According to r2SCAN+rVV10, Cu-site Fe (Fe_Cu) in delafossite AlCuO2 (space group R-3m) (14.3% Fe substitution) has a net spin magnetization integrated over the cell of 3 μ_B and a largest atomic spin magnetic moment of 2.811 μ_B. According to HSE12, ordered Mg0.125Hg0.125Zn0.75Se0.125S0.125Te0.75 (space group Cm) has a calculated E_gap of 1.82 eV. According to r²SCAN, FePt4 (space group I4/m) has a cell length a of 6.154 Å, a c-axis lattice parameter of 3.920 Å, a density of 18.71 g/cc, a mean nearest-neighbor separation of 2.724 Å and a mean Pt–neighbor distance (12 nearest neighbors) of 2.761 Å. At the GGA-PBEsol level, Ir3Ca5S6O6 (space group P-62m) shows a magnetization M of 0.16 μB/atom.